Computed values

FeMnIn2O6 [P-6m2], neutral oxygen vacancy (V_O) (next to 3 Mn), 30-atom cell; PBE; avg. 1NN radial relaxation around the defect (+ outward, − inward): 0.115 Å; maximum displacement of a host atom from its unrelaxed position: 0.115 Å
CdZnO2 [Pmn21], (010) surface, 6.1 Å film; PBE; electron affinity: 5.6 eV